r2SCAN+rVV10 gives O9 Sr2 V3 [Cc, monoclinic] a bulk modulus B of 95 GPa.